bare (111)-oriented iridium surface, surface Ir atom (bonded to H and 9 Ir, and to C of the adsorbate; level with the adsorbate-free surface's top heavy atom) beside intact adsorbed CoCp2, coverage 0.98 per nm²
functional: r²SCAN on r²SCAN+rVV10 geometries
remark: partly dissociated, with a bond stretched by over 18%
Bader effective charge of iridium in the ground state: -0.01 e
Bader charge on core-ionised Ir, counting the hole's positive charge: -0.16 e